Simulation summary

YSO in Cmce, No. 64 by PET-MAD-S 1.6+D3(BJ) (machine-learned potential) -> shear modulus (Hill average) 49.54 GPa, Young's modulus (Hill average) 128.6 GPa, Poisson's ratio (Hill average) 0.298, longitudinal speed of sound in a polycrystal 6.092 km/s, transverse speed of sound in a polycrystal 3.267 km/s, elastic Debye temperature 428.1 K
BaAl2S4 (barium thioaluminate) in I422, No. 97 by SG4 -> shear modulus (Hill average) 20.90 GPa, Young's modulus (Hill average) 52.41 GPa, elastic constant C11 57.38 GPa, elastic constant C12 17.69 GPa, elastic constant C13 18.31 GPa
YSeO in Cmce by SevenNet-l3i5 (machine-learned potential) -> shear modulus (Hill average) 38.84 GPa, Young's modulus (Hill average) 100.6 GPa, Poisson's ratio (Hill average) 0.294, longitudinal speed of sound in a polycrystal 4.915 km/s, transverse speed of sound in a polycrystal 2.653 km/s, elastic Debye temperature 333.7 K
NaSrCdBi in F-43m, No. 216 by vdW-DF2 -> shear modulus (Hill average) 8.97 GPa, Young's modulus (Hill average) 23.76 GPa, elastic constant C11 44.28 GPa, elastic constant C12 11.71 GPa, elastic constant C44 5.88 GPa, Poisson's ratio (Hill average) 0.325
InAsO4 (indium arsenate) in I41/amd, No. 141 by LDA -> shear modulus (Hill average) 59.56 GPa, Young's modulus (Hill average) 159.1 GPa, elastic constant C11 246.5 GPa, elastic constant C12 66.50 GPa, elastic constant C13 128.9 GPa
Sr3Ca3Co2CuAl3 in Cm, No. 8 by SevenNet-0 (machine-learned potential) -> shear modulus (Hill average) 7.57 GPa, Young's modulus (Hill average) 20.36 GPa, highest zone-centre vibration of the computed cell 284.2 cm⁻¹, energy of mixing from SrCaCuAl and SrCaCoAl in the R3m structure 3.921 meV/atom, Poisson's ratio (Hill average) 0.345, longitudinal speed of sound in a polycrystal 3.283 km/s
MgCd2ZnTe4 in Amm2 by PET-OMat-S (machine-learned potential) -> shear modulus (Hill average) 14.33 GPa, Young's modulus (Hill average) 37.94 GPa, Poisson's ratio (Hill average) 0.324, longitudinal speed of sound in a polycrystal 3.308 km/s, transverse speed of sound in a polycrystal 1.690 km/s, elastic Debye temperature 173.8 K
Sc5InYN7 in R3m by PBEsol -> shear modulus (Hill average) 138.0 GPa, Young's modulus (Hill average) 336.6 GPa, elastic constant C11 398.3 GPa, elastic constant C12 106.5 GPa, elastic constant C13 98.60 GPa
Ni2MnCu in C2/c, No. 15 by PET-OMat-S (machine-learned potential) (remark: not the ground state) -> shear modulus (Hill average) 62.91 GPa, Young's modulus (Hill average) 164.5 GPa, highest zone-centre vibration of the computed cell 290.2 cm⁻¹, Poisson's ratio (Hill average) 0.308, longitudinal speed of sound in a polycrystal 5.186 km/s, transverse speed of sound in a polycrystal 2.734 km/s
CdHgZn2Te4 in Cm, No. 8 by PET-OMat-S (machine-learned potential) -> shear modulus (Hill average) 16.72 GPa, Young's modulus (Hill average) 43.66 GPa, Poisson's ratio (Hill average) 0.305, longitudinal speed of sound in a polycrystal 3.152 km/s, transverse speed of sound in a polycrystal 1.668 km/s, elastic Debye temperature 173.2 K
monoclinic cobalt diarsenide by PET-OMAD-S (machine-learned potential) -> shear modulus (Hill average) 81.13 GPa, Young's modulus (Hill average) 202.8 GPa, Poisson's ratio (Hill average) 0.250, longitudinal speed of sound in a polycrystal 5.639 km/s, transverse speed of sound in a polycrystal 3.257 km/s, elastic Debye temperature 435.4 K
BeCd4Se5 in I-4, No. 82 by MACE-MPA-0 (machine-learned potential) -> shear modulus (Hill average) 16.88 GPa, Young's modulus (Hill average) 45.07 GPa, elastic constant C11 63.31 GPa, elastic constant C12 33.10 GPa, elastic constant C13 38.75 GPa, elastic constant C33 60.80 GPa